Calculated properties

| Crystal | Symmetry | Theory | Cohesive-energy deficit in the random-phase approximation (RPA) [eV atom⁻¹] |
|---|---|---|---|
| Ca4TeS3 | Pm-3m | derived from diffusion Monte Carlo on cohesion (with LDA's fixed nodes) and from the RPA on formation and cohesion (on r2SCAN's orbitals) | 0.21 |
| orthorhombic Ca<sub>3</sub>MgO<sub>4</sub> | Cmmm | derived from diffusion Monte Carlo on cohesion (with LDA's fixed nodes) and from the RPA on formation and cohesion (on r2SCAN's orbitals) | 0.29 |
| Ba4P2O | I4/mmm | derived from diffusion Monte Carlo on cohesion (with LDA's fixed nodes) and from the RPA on formation and cohesion (on r2SCAN's orbitals) | 0.08 |
| cubic SiP<sub>4</sub>Se<sub>8</sub> | F-43m | derived from diffusion Monte Carlo on cohesion (with LDA's fixed nodes) and from the RPA on formation and cohesion (on r2SCAN's orbitals) | 0.04 |